Compound  Space group  Case  Method  Remark  Result
HfZrTi2O8  Cmm2  Cl substituting for O (site 2 of 4), 1 in 16  PBE  doubtful: it includes the strain energy of another functional's geometry  substitution energy 3.4 eV
C54-TiSi2(001) surface  -  8.4 Å film  optB86b-vdW  -  density of states within about 0.2 eV of the Fermi level 0.714 states/eV per atom
CdPbSe2(11-20) surface  R-3m  4.2 Å film  PET-OMAD-S (machine-learned potential)  -  surface energy 0.2 J/m2
Ru2LaP2(100) surface  I4/mmm  8.1 Å film  r2SCAN  -  work function 4.1 eV